DFT results

We ran r²SCAN for the defects, against the other code's G0W0 band edges on CaSn(BO3)2 [R-3] and found that its p-type doping limit above the G0W0 VBM is 2.13 eV and its n-type doping limit below the G0W0 CBM is 1.13 eV.

When the (001) surface of Cu2BeSnTe4 [I-42m] is calculated with r²SCAN+rVV10, the γ_surf is 0.5 J/m2.